First-principles data

r2SCAN + T-matrix and Boltzmann transport run on rutile stannic oxide, substitutional Ta impurity at the Sn site, charge +1, no free-carrier scattering, averaged over directions (remark: this method missed its lab check on dopants that give free carriers; the defect's scattering is probably a little low) finished: defect density threshold for 10% suppression of κ_ph at T = 300 K = 3.5e+19 per cm³, defect density threshold for 50% suppression of κ_ph at T = 300 K = 6.2e+20 per cm³